Simulation summary

Task: estimate the transition-state theory on r²SCAN+rVV10 result for MoCl5 adsorbed on a full inhibitor layer of aniline (bound by aniline → C6H6N* + H*; 1.4 per nm²), less one molecule per cell, on SiO2 (amorphous, dried, strained exposed Si, 1.4 free OH/nm²) (1.45 nm² periodic slab, gas held at 10 Pa) (remark: not checked against measurements; one patch of a glass that a learned potential made; the slab has a lower form; with estimated vibrations).
Answer: lg θ_eq for molecular adsorption at 400 °C, with no reactions considered -6.7